AuSc₃O₆ (space group #2) | DFT-r2SCAN | rms atomic displacement of gold per Cartesian direction at 0 K 0.027 Å | rms atomic displacement of scandium per Cartesian direction at 0 K 0.042 Å | rms atomic displacement of oxygen per Cartesian direction at 0 K 0.054 Å
Fe3BO6 (space group Pnma) | r2SCAN+U | rms atomic displacement of iron per Cartesian direction at 0 K 0.038 Å | rms atomic displacement of boron per Cartesian direction at 0 K 0.050 Å | rms atomic displacement of oxygen per Cartesian direction at 0 K 0.052 Å